Calculated properties

crystal	symmetry	case	functional	remark	energy relative to the ferromagnetically initialized state [meV per Fe atom]
FeCdC2O6	R-3, #148	collinear AFM, moments changing sign from one (0001) plane to the next	DFT-PBEsol	doubtful: the cells may be in different spin or electronic states, so their differences needn't come from the stated change	1.99